First-principles data

With r2SCAN+rVV10, we obtain for the reaction HfCp(NMe2)3 → C11H22HfN3* + H* (by C-H scission; HfCp(NMe2)3 = (cyclopentadienyl)tris(dimethylamido)hafnium) at a full inhibitor layer of 1,3-dimethylimidazol-2-ylidene (bound by IMe → C5H7N2* + ½ H2; 3.4 per nm²) on clean Cu(111) (1.48 nm² cell) (remark: the inhibitors move aside, over an unknown barrier) a Bader charge of the reacting Cu atom at the transition state of -0.03 e, a Bader charge of the reacting C atom at the transition state of 0.41 e and a Bader charge of the reacting H atom at the transition state of -0.24 e.